Nd₃MgO [Pm3̄m]
functional: Meep, on r²SCAN
photomask dense-line image contrast: 94.8 %
mask's best-focus shift between two pitches: 13.5 nm

ThSn2O6 [C2/m]
functional: hybrid DFT (HSE06)
lattice thermal conductivity along the most conductive direction at room temperature from the Boltzmann transport equation with HSE06: 11.27 W/m-K

Cu₂AlBS₄ [I4̄], temperature: 300
functional: DFT (PBEsol)
κ_lat,c (300 K, BTE, PBEsol): 7.95 W/m-K

Sc₃IrZn₂(0 4 1) surface [Cmmm]
functional: DFT (r2SCAN)
WF: 3.33 eV